Crystal  System  Functional  Remark  O 1s binding energy shift in the initial-state approximation, relative to the O mean in the pristine film [eV]  Initial-state ΔBE(O 1s) vs. the same atom without the defect [eV]
amorphous In-Zn oxide (In:Zn = 1:5)  O atom (bonded to 1 In and 3 Zn; 3.49 Å from the defect) at interstitial H (charge -1; as H on metal; nearest metals Zn at 1.7 Å, Zn at 1.7 Å, Zn at 2.9 Å, Zn at 3.1 Å and Zn at 3.2 Å)  r²SCAN  not checked against measurements; a learned potential made the glass; usually not the lowest form at this charge; without the cell's charged background, about 0.2 eV higher per unit of positive charge; with the core hole its sign may differ  -0.39  0.04